First-principles data

formula, symmetry, system, method, result
TiPt3Cu2, Cmmm, -, DFT (r2SCAN), unsigned quadrupole coupling constant (QCC) of Cu 8.90 MHz; highest pure quadrupole resonance frequency of copper 4.48 MHz
RbSmCdCl6, P-31c, -, r²SCAN+rVV10 shifted to the HSE06 gap, long-wavelength refractive index 1.68; high-frequency relative permittivity 2.81; refractive index n (λ = 589 nm) 1.70; Δn(λ → ∞) 0.016; birefringence Δn at 589 nm 0.018; constringence 39
C5H5N5O2, P-1, -, r²SCAN+rVV10, effective electron mass along a direction 4° from [010] 5.6 m₀; conduction-band effective mass at 23° from the a axis 14 m₀; electron effective mass at 5° from the normal to the ab plane 32 m₀
C4 Ir1 Y3, C2/m, -, DFT (r2SCAN), L* value 72; a* value 4; b* value 4; colour coordinate C* (CIELAB) 6
FrEuPS4, P21/m, 151Eu Mössbauer spectrum, r²SCAN+rVV10, Eu isomer shift relative to EuF3 -12.8 mm/s; quadrupolar coupling constant at the Eu nucleus -11.20 mm/s; principal EFG component Vzz at the Eu site -8.91 ×10²¹ V/m²; quadrupole asymmetry parameter for europium 0.54
ordered BaTe0.25Se0.75, I4/mmm, -, r²SCAN+rVV10, calculated smallest same-k valence-to-conduction gap with SOC 1.96 eV
Au3 Ba2 In4 Zn1, P-4m2, -, DFT (r2SCAN), Ba 5p orbital occupancy per atom 6.0; band center ε_5p − EF of occupied Ba states -13.71 eV; Au 5d orbital occupancy per atom 9.7; band center ε_5d − EF of occupied Au states -4.69 eV; Zn 3d orbital occupancy per atom 10; band center ε_3d − EF of occupied Zn states -7.38 eV
ordered Mg0.5Zn0.5Ga, P4/mmm, -, DFT (r2SCAN), "ħω_p (intraband, unscreened) 10.47 eV; lowest unscreened intraband plasma energy over electric-field directions 9.92 eV; lowest plasmon energy 13.47 eV; −Re(ε)/Im(ε) at a wavelength of 633 nm 1.5; absorptance averaged over the solar spectrum in the opaque limit 14 %; daylight transmission at 10 nm thickness 11 %"